DFT results

Task: estimate the DFT-LDA result for Ba3Pb2SnO9 (space group No. 65) (at p = 10 GPa).
Answer: volume 14.1 Å3/atom

Q: What does PET-MAD-S 1.6 (machine-learned potential) give for Sr2NbTiO6 (space group P4/mmm) (+1.6% uniaxial strain along [001])?
A: The volume is 12.7 Å3/atom.

Q: What does PET-MAD-S 1.6 (machine-learned potential) give for Ta2Nb3P5 (space group R-3m)?
A: The volume is 16.4 Å3/atom.

Q: What does PBE+D3(BJ) give for ordered MoS1.25Se0.75 (space group No. 156) (+1% isotropic strain within the (0001) plane) (remark: doubtful)?
A: The mean electronic dielectric constant ε_∞ is 13.67 and the n_avg (long-wavelength limit, mean over directions) is 3.697.